| compound | space group | method | net moment [μB per atom] |
|---|---|---|---|
| SnSe5 | C2/m | r²SCAN+rVV10 | 0.00 |
| Hf1 O3 Sn1 | R-3 | r²SCAN+rVV10 | 0.00 |